Calculated properties

Task: estimate the r²SCAN with independent particles and HSE06's gap result for antifluorite potassium selenide.
Answer: independent-particle electronic dielectric constant 3.24, Vd 10.8, polarization-dependent absorption edge shift 0.00 eV, theoretical maximum solar cell efficiency for a film 500 nm thick 3.0 % and optical absorption coefficient α at 589 nm 0.00 per μm

Task: estimate the an independent-particle absorption spectrum (r²SCAN+D4, shifted to HSE06's gap) result for Cd₃Ti₄S₈Cl₆ in C2/m.
Answer: independent-particle electronic dielectric constant 7.40, IPA birefringence Δn(0) in the static limit 0.506, n(0) (IPA) 2.72 and calculated optical absorption edge minus bandgap 0.43 eV

Q: What does r²SCAN+rVV10 with independent particles and HSE06's gap give for BaInGeH in P3m1?
A: The independent-particle electronic dielectric constant is 14.09, the polarization-dependent absorption edge shift is 0.61 eV, the theoretical maximum solar cell efficiency for a film 30 nm thick is 14.1 % and the optical absorption coefficient α at 589 nm is 27.86 per μm.

Task: estimate the r²SCAN with independent particles and r²SCAN's gap result for BaZnAsH in P3m1.
Answer: independent-particle electronic dielectric constant 9.59 and polarization-dependent absorption edge shift 0.19 eV

Task: estimate the r²SCAN+rVV10 with independent particles and G0W0's gap result for Cs₂MgI₂Cl₂ in I4/mmm.
Answer: independent-particle electronic dielectric constant 2.92, Vd 48.1, polarization-dependent absorption edge shift 0.13 eV and optical absorption coefficient α at 230 nm 0.00 per μm

Q: What does r²SCAN+rVV10 with independent particles and HSE06's gap give for WSi2P4 in R3m?
A: The independent-particle electronic dielectric constant is 13.63, the polarization-dependent absorption edge shift is 1.35 eV, the theoretical maximum solar cell efficiency for a film 500 nm thick is 25.4 % and the optical absorption coefficient α at 589 nm is 10.24 per μm.

Task: estimate the r²SCAN+rVV10 with independent particles and HSE06's gap result for Cs₃BAs₂ in C2/c.
Answer: independent-particle electronic dielectric constant 5.00, polarization-dependent absorption edge shift 0.33 eV, theoretical maximum solar cell efficiency for a film 500 nm thick 13.6 % and optical absorption coefficient α at 589 nm 0.00 per μm

Q: What does an independent-particle absorption spectrum (r²SCAN, shifted to HSE06's gap) give for α-copper gallium oxide?
A: The independent-particle electronic dielectric constant is 4.55, the IPA birefringence Δn(0) in the static limit is 0.223, the n(0) (IPA) is 2.13, the polarization-dependent absorption edge shift is 0.05 eV and the calculated optical absorption edge minus bandgap is 2.00 eV.